{"compound": "tetragonal La2Ni2Pd", "space_group": "P4/mbm", "method": "DFT-r2SCAN", "La-site V_zz [×10²¹ V/m²]": -8.03, "EFG asymmetry (La)": 0.87, "magnitude of the La quadrupole coupling constant [MHz]": 40.0, "max. NQR freq. (La) [MHz]": 7.87, "Ni-site V_zz [×10²¹ V/m²]": 6.37, "EFG asymmetry (Ni)": 0.10}
{"compound": "orthorhombic AlSnF5", "space_group": "Immm", "method": "DFT-r2SCAN", "average atomic basin volume of aluminum from Bader analysis [Å^3]": 3.1, "average atomic basin volume of tin from Bader analysis [Å^3]": 20.1, "average atomic basin volume of fluorine from Bader analysis [Å^3]": 15.9}
{"compound": "tetragonal CaGa2Sn", "space_group": "P4/mmm", "method": "DFT-r2SCAN", "volume per atom [Å^3/atom]": 22.2}
{"compound": "orthorhombic Cs2LiPS4", "space_group": "Fddd", "method": "DFT-r2SCAN", "r2SCAN band gap without spin-orbit coupling [eV]": 3.11}
{"compound": "tetragonal Ga2SnBi2", "space_group": "P4/mbm", "method": "r2SCAN+rVV10", "average partial charge on gallium by Bader partitioning [e]": 0.08, "average partial charge on tin by Bader partitioning [e]": 0.12, "average partial charge on bismuth by Bader partitioning [e]": -0.14}
{"compound": "monoclinic RbNiTc2O8", "space_group": "C2/m", "method": "r2SCAN+U", "minimum technetium–oxygen bond distance d_min [angstrom]": 1.72, "minimum nickel–oxygen bond distance d_min [angstrom]": 2.00, "minimum rubidium–oxygen bond distance d_min [angstrom]": 2.95}
{"compound": "trigonal HgHfS2", "space_group": "P3m1", "method": "r2SCAN+rVV10", "ΔE(VB1–VB2) [eV]": 2.91}
{"compound": "cubic Ti6AuBi", "space_group": "Pm-3", "method": "DFT-r2SCAN", "average atomic basin volume of titanium from Bader analysis [Å^3]": 13.8, "average atomic basin volume of gold from Bader analysis [Å^3]": 28.6, "average atomic basin volume of bismuth from Bader analysis [Å^3]": 28.9}
{"compound": "monoclinic Cu2ZrS3", "space_group": "C2/m", "method": "DFT-r2SCAN", "electron m* (∥ b) [m0]": 0.44, "m_e* at 7° from [101] [m0]": 1.0, "m_e* at 21° from c [m0]": 2.7}
{"compound": "tetragonal NiPd6Zn", "space_group": "P4/mmm", "method": "DFT-r2SCAN", "μ_Ni [μ_B]": 1.04}
{"compound": "K3NaPo2", "space_group": "Ibam", "method": "r2SCAN+rVV10", "average partial charge on potassium by Bader partitioning [e]": 0.76, "average partial charge on sodium by Bader partitioning [e]": 0.80, "average partial charge on polonium by Bader partitioning [e]": -1.54}
{"compound": "triclinic Fr2KGdF6", "space_group": "P-1", "method": "DFT-r2SCAN", "average atomic basin volume of francium from Bader analysis [Å^3]": 40.6, "average atomic basin volume of potassium from Bader analysis [Å^3]": 18.4, "average atomic basin volume of gadolinium from Bader analysis [Å^3]": 14.3, "average atomic basin volume of fluorine from Bader analysis [Å^3]": 17.6}